Calculations on SnHfTe₄ (Cmc2₁) with HSE06 yield a theoretical band gap of 0.62 eV.